DFT results

formula & case & functional & remark & anharmonic wavenumber estimated from a Morse potential [cm⁻¹] \\
\hline
amorphous SiO2 with 4.1 OH/nm² & band of the O-H stretch of weakly hydrogen-bonded OH bonded to Si (the higher in wavenumber of 2 such; one mode per cell) at the reacting site before the step O-H* + O-MoCl4* → (O)2MoCl3* + HCl (earlier: MoCl5 binds at O-H and loses Cl as HCl), cell area 1.5 nm² & r2SCAN+rVV10 & such values missed their lab check in r2SCAN+rVV10; one small patch, and a learned potential made the glass; rough for a hydrogen-bonded group & 3547 \\